Simulation summary

binary-encounter-Bethe (BEB) theory on Hartree-Fock orbitals with an ωB97M-V threshold run on gaseous AlMe3(thf), name: trimethyl(tetrahydrofuran)aluminium (remark: not checked against measurements) finished: k_iz (Maxwellian, T_e = 2 eV) = 7.2e-16 m³/s, k_iz (Maxwellian, T_e = 3 eV) = 5.1e-15 m³/s, k_iz (Maxwellian, T_e = 5 eV) = 3.2e-14 m³/s, k_iz (Maxwellian, T_e = 10 eV) = 1.6e-13 m³/s
RPBE run on Nb vacancy on Al/Nb-terminated D022 Al3Nb(112), ideal cut (remark: not checked against measurements; uses lower magnetic states in which it wasn't relaxed) finished: effective formation energy at 300 °C relative to the stoichiometric bulk crystal = 0.38 eV
HSE06 run on baddeleyite-type HfO₂, Sn_Hf-V_O, in its lowest form at each charge (remark: the supercell may bias an open shell's anisotropy; not checked against measurements) finished: biaxial strain coefficient of the formation energy ((001) plane, tensile strain positive) in charge state -1, Fermi energy at the valence-band maximum = -101 meV/%, ∂E_form/∂ε for [100] uniaxial loading with free lateral relaxation, tensile strain positive, charge -1, Fermi energy at the VBM = -58 meV/%
ωB97X-D3(BJ) run on the transition state of the gas-phase ligand exchange Ir(hfac)(CO)2 + AlH3 → IrH(CO)2 + AlH2(hfac), singlet path, step 1 of 2; hfac: hexafluoroacetylacetonate finished: imag. freq. (abs. value) = 121 cm^-1, Ir–Al distance for the extra bond between the two reactants = 2.93 Å, bond order (Mayer) of the additional Ir···Al bonding interaction between the reactants = 0.22, net charge of the first reactant fragment from Hirshfeld population analysis = 0.21 e